{"formula": "InAlP₂ (001)/α-FeSi₂ interface", "xc": "r2SCAN with HSE06 band edges", "remark": "this method failed a lab check: a barrier's change between two contacts on one III–V crystal; this method failed a lab check: a barrier's change between two nitrides or other such compounds on Si or Ge", "n-type Schottky barrier height [eV]": 1.04, "p-type Schottky barrier height [eV]": 1.19}